DFT results

Within DFT (PBE), AgBi2Au in Cmmm (lattice fixed to that of AgIn2Au) is found to have a density of states within about 0.2 eV of the Fermi level of 0.363 states/eV per atom and a mean Fermi velocity of 12.22 10⁵ m/s.
NbTaN2 in P-6m2 was studied in r2SCAN meta-GGA, where its density of states within about 0.2 eV of the Fermi level equals 0.044 states/eV per atom.
Within DFT-LDA, B1 VC is found to have a density of states within about 0.2 eV of the Fermi level of 0.534 states/eV per atom and a mean Fermi velocity of 4.878 10⁵ m/s.
PtAg3 in Pm-3m was studied in DFT (PBEsol) (remark: doubtful), where its density of states within about 0.2 eV of the Fermi level equals 0.295 states/eV per atom.
Within LAK, rock-salt TaC in Fm-3m ([111] axis strained by -3%, remaining dimensions unchanged) is found to have a density of states within about 0.2 eV of the Fermi level of 0.278 states/eV per atom and a mean Fermi velocity of 10.59 10⁵ m/s.
Fe2CoPd in P4/mmm was studied in DFT (PBEsol), where its density of states within about 0.2 eV of the Fermi level equals 0.706 states/eV per atom, its mean Fermi velocity equals 3.417 10⁵ m/s, its spin polarisation near the Fermi level equals -58.44 % and its largest spin moment on one atom equals 2.833 μB.
Within rev-vdW-DF2, GaBNP in P3m1 (at 4 gigapascals) is found to have a density of states within about 0.2 eV of the Fermi level of 0.161 states/eV per atom and a mean Fermi velocity of 11.82 10⁵ m/s.
Ti2PtSe2Te4 in P3m1 (under uniaxial strain of -4.5% in the [11-20] direction) was studied in LAK, where its density of states within about 0.2 eV of the Fermi level equals 0.352 states/eV per atom.